- a-InGaZnO4, Zn atom (bonded to 6 O; to 5 O without the defect; 3.24 Å from the defect) at an O vacancy (charge 0; the missing O was bonded to 1 In, 1 Ga and 2 Zn; nearest metals Ga at 1.7 Å, Zn at 1.8 Å, Zn at 2.3 Å, In at 2.4 Å and Zn at 3.2 Å): r²SCAN (remark: such values missed their lab check; a learned potential made the glass) quadrupole coupling C_Q of ⁶⁷Zn -5.4 MHz, field-gradient asymmetry η 0.44